formula & symmetry & theory & E$_{form}$ [eV atom⁻¹] \\
\hline
monoclinic Be$_{2}$Pb$_{2}$BiSb$_{3}$ & C2, monoclinic & GGA-PBEsol & 0.2 \\